formula & space group & case & method & defect formation energy [eV] \\
\hline
Ti$_2$CN & P3m1 & neutral missing nitrogen atom (site 3 of 3), 48-atom cell, μ$_i$ = μ$_i$(pure element) & PET-OMAD-S (machine-learned potential) & 3.19 \\